Simulation summary

We ran DFT-r2SCAN on TiCu2Al on InGaP2(110) and found that its interface energy is 0.57 J/m².